Calculated properties

When a (111) superlattice of perovskite BaTiO3 and CaTiO3 (1 and 1 cation planes in turn, stress-free) is calculated with HSE06 on r2SCAN+rVV10 geometries (remark: not checked against measurements), the total energy minus the combined energy of 0.5 BaTiO3 and 0.5 CaTiO3, each in the perovskite structure is 207.4 meV per formula unit.